First-principles data

[rev-vdW-DF2] reaction Ru(CH3)Cp(CO)2* → Ru(CH2)Cp(CO)2* + H* on Ru(0001) precovered with 10.1 O per nm², 1.59 nm² cell (remark: this method missed its lab check on clean surfaces' barriers): Ea from the adsorbed reactant = 1.51 eV
[optB88-vdW//rev-vdW-DF2] reaction Ir(EtCp)(CO)2* → Ir(EtCp)(CO)* + CO* on Ir(111) precovered with 7.4 O per nm², 1.61 nm² cell (remark: the same calculation in rev-vdW-DF2 missed its lab check on clean surfaces' barriers; the saddle has no imaginary mode on a rigid slab): Ea from the adsorbed reactant = 0.45 eV, transition-state energy relative to the gas-phase reactant = -1.46 eV
[optB88-vdW//rev-vdW-DF2] the reaction Rh(cyclo[C(CH2)CHCHCHCH])(chd)* → Rh(chd)* + cyclo[C(CH2)CHCHCHCH]* on Rh(100), chd: 1,3-cyclohexadiene (remark: the same calculation in rev-vdW-DF2 missed its lab check; an adsorbate's ring lies on the surface, and has nearly left its metal): Ea from the adsorbed reactant = 0.21 eV
[optB88-vdW//rev-vdW-DF2] Si₂H₆* → 2 SiH₃* on Si-terminated NbSi₂(10-12) with 9.1 nm⁻² of preadsorbed Cl, 1.53 nm² cell (remark: the same calculation in rev-vdW-DF2 missed its lab check on clean surfaces' barriers; the surface itself rearranges; the layer rearranges into a lower form than its reference; an adsorbed state may be short-lived; it may split as it lands; the layer has a lower arrangement that the search missed; counts from the reactant's rearranged layer; the top may be too high, as its layer is in a higher form than the reactant's; the search may have missed a lower arrangement of the layer; may include a further rebuilding of the surface; getting through the layer probably has a higher barrier; only an estimate, as no saddle converged): Ea from the adsorbed reactant = 1.65 eV